Simulation summary

1. ZrNiGe2Si2 (C2): GGA-PBE (remark: doubtful: it includes the strain energy of another functional's geometry) heat of formation -0.09 eV atom⁻¹
2. Cu2ZnSnS4 (I-4), +2% biaxial strain in the (001) plane: r²SCAN E_strain 3.893 meV per atom, average in-plane stress (tensile positive) 1.619 GPa
3. AgHF2 (R-3m), on the lattice of NaHF2: GGA-PBE minimum optical phonon frequency ω_min at the Γ point (imaginary modes negative) 126.5 1/cm, ε∞ (isotropic average) 2.575, mean long-wavelength refractive index 1.605
4. CoPtPd2Si4 (Pm), uniaxially strained by -2% along [010]: GGA-PBEsol a 5.449 angstrom, cell length b 3.364 angstrom, c 6.007 angstrom, D_calc 8.735 g/cc, average nearest-neighbor distance ⟨dNN⟩ 2.354 angstrom, smallest first-neighbour distance of silicon 2.304 angstrom